{"formula": "Nb4Al", "sg": "Fmmm", "xc": "r2SCAN", "magnetization M [μ_B/atom]": 0.00}
{"formula": "Si3SbAs3", "sg": "C2/m", "xc": "r²SCAN+D4", "magnetization M [μ_B/atom]": 0.00}
{"formula": "spinel-type lithium molybdate", "xc": "r2SCAN", "magnetization M [μ_B/atom]": 0.00}
{"formula": "NaY6Zr2N9", "sg": "P-6m2", "xc": "r2SCAN", "magnetization M [μ_B/atom]": 0.00}
{"formula": "Nb8Co7Ge8", "sg": "F-43m", "xc": "r2SCAN", "remark": "the magnetic order is undecided", "magnetization M [μ_B/atom]": 0.04}
{"formula": "CuTaSe2", "sg": "P63mc", "xc": "r²SCAN+rVV10", "magnetization M [μ_B/atom]": 0.00}
{"formula": "Pb2Sc7N6", "sg": "P63/mmc", "xc": "r²SCAN+rVV10", "magnetization M [μ_B/atom]": 0.00}
{"formula": "ZnGa3Ge2As3Te", "sg": "P-3m1", "xc": "r2SCAN", "magnetization M [μ_B/atom]": 0.00}
{"formula": "Ni16GaSi31", "sg": "R3m", "xc": "r2SCAN", "magnetization M [μ_B/atom]": 0.00}
{"formula": "Ni22Ge7S4", "sg": "Amm2", "xc": "r²SCAN+rVV10", "remark": "the magnetic order is undecided", "magnetization M [μ_B/atom]": 0.01}
{"formula": "Th2Co2In", "sg": "Cmmm", "xc": "r2SCAN", "magnetization M [μ_B/atom]": 0.00}
{"formula": "Cs2Rb6K4Na2Si4Te3F24", "sg": "R-3m", "xc": "r2SCAN", "magnetization M [μ_B/atom]": 0.00}
{"formula": "LaRuGaN", "sg": "P4/nmm", "xc": "PBEsol", "magnetization M [μ_B/atom]": 0.00}
{"formula": "ordered SiSe0.4S1.6", "sg": "Ibam", "xc": "r²SCAN+rVV10", "magnetization M [μ_B/atom]": 0.00}
{"formula": "Sc2MoAl3", "sg": "R-3m", "xc": "r2SCAN", "remark": "the magnetic order is undecided", "magnetization M [μ_B/atom]": 0.00}
{"formula": "Cu2BeSiTeS3", "sg": "Pc", "xc": "HSE06", "magnetization M [μ_B/atom]": 0.00}